Simulation summary

intermetallic La2RuPd(110) surface (space group #225), 5.0 Å slab / HSE / DOS near E_F (about ±0.2 eV) 0.445 states/eV per atom
Au3In4Sb2 (space group Immm), (010) surface, 7.0 Å film / r²SCAN (remark: doubtful: the cell's symmetry or starting geometry may have kept it from a lower structure) / DOS near E_F (about ±0.2 eV) 0.391 states/eV per atom
FeSb2O6, thin film exposing the (100) face, thickness ~9 Å, Se replacing the outermost O atoms / r²SCAN / DOS near E_F (about ±0.2 eV) 0.215 states/eV per atom / spin polarisation near the Fermi level -82.03 % / maximum local spin moment 3.718 μ_B
intermetallic Sc3Zn2Ga(110) surface (space group #123), 4.7 Å slab / vdW-DF3-opt1 / DOS near E_F (about ±0.2 eV) 1.373 states/eV per atom
LaPdCuSn2 (space group P4/nmm), (100) surface, 4.5 Å film / r²SCAN / DOS near E_F (about ±0.2 eV) 0.706 states/eV per atom
intermetallic Ba6Pd2Zn(11-20) surface (space group #162), 11.8 Å slab / HSE / DOS near E_F (about ±0.2 eV) 0.648 states/eV per atom
Sc4Ru2ZnGa (space group R-3m), (11-20) surface, 4.6 Å film / GGA-PBEsol / DOS near E_F (about ±0.2 eV) 1.082 states/eV per atom
PdAl2 (space group Fm-3m), (110) surface, 6.2 Å film / r²SCAN (remark: doubtful) / DOS near E_F (about ±0.2 eV) 0.610 states/eV per atom
intermetallic Sr4Cu2Al3 (space group #12) / r²SCAN / DOS near E_F (about ±0.2 eV) 0.620 states/eV per atom
intermetallic MgAu4CuAl2 (space group #166) / r²SCAN / DOS near E_F (about ±0.2 eV) 0.254 states/eV per atom
intermetallic Ca3InGa (space group #63) / HSE / DOS near E_F (about ±0.2 eV) 0.383 states/eV per atom
Ru3Co (space group P63/mmc), (10-10) surface, 13.7 Å film / r²SCAN (remark: doubtful) / DOS near E_F (about ±0.2 eV) 1.019 states/eV per atom / spin polarisation near the Fermi level 1.53 % / maximum local spin moment 1.687 μ_B
Rh4PdAl5 (space group P4/mmm), (110) surface, 6.3 Å film / GGA-PBEsol / DOS near E_F (about ±0.2 eV) 0.534 states/eV per atom
intermetallic Y2IrNi (space group #225) / mBEEF / DOS near E_F (about ±0.2 eV) 0.547 states/eV per atom / average Fermi velocity 6.068 10⁵ m/s
intermetallic NbV4Pt5 (space group #123) / r²SCAN+SOC / DOS near E_F (about ±0.2 eV) 0.616 states/eV per atom
intermetallic CaZn3Al(100) surface (space group #107), 6.2 Å slab / HSE / DOS near E_F (about ±0.2 eV) 0.486 states/eV per atom
scandium nickel phosphide (ScNiP) (space group #62), (010) slab, 5.6 Å slab / vdW-DF3-opt2 / DOS near E_F (about ±0.2 eV) 0.703 states/eV per atom
Ni3Fe (space group P4/nmm), (100) surface, 3.7 Å film / SOGGA / DOS near E_F (about ±0.2 eV) 1.467 states/eV per atom / spin polarisation near the Fermi level -76.80 % / maximum local spin moment 2.858 μ_B
cobalt nickel boride (CoNi2B) (space group #63), (110) slab, 5.2 Å slab / HSE (remark: doubtful: the cells may be in different spin or electronic states, so their differences needn't come from the stated change) / DOS near E_F (about ±0.2 eV) 0.190 states/eV per atom / spin polarisation near the Fermi level -1.75 % / maximum local spin moment 1.977 μ_B
titanium vanadium oxide (TiVO4) (space group #51), (100) slab, 5.7 Å slab / r²SCAN+D3(BJ)-ATM / DOS near E_F (about ±0.2 eV) 0.186 states/eV per atom / spin polarisation near the Fermi level 96.31 %
yttrium platinum telluride (Y2PtTe), thin film exposing the (11-20) face, ~10 Å thick, indexed on the ordered crystal's axes, outermost Pt replaced by Sn / HSE / DOS near E_F (about ±0.2 eV) 0.550 states/eV per atom
TaWS3Te (space group #8), two-dimensional crystal, number of layers: 2 / HSE06+D3(BJ) / DOS near E_F (about ±0.2 eV) 0.370 states/eV per atom
intermetallic Ir2CuZn(110) surface (space group #99), 5.7 Å slab / r²SCAN / DOS near E_F (about ±0.2 eV) 0.848 states/eV per atom
intermetallic In5Sn(10-10) surface (space group #155), 6.6 Å slab / HSE / DOS near E_F (about ±0.2 eV) 0.412 states/eV per atom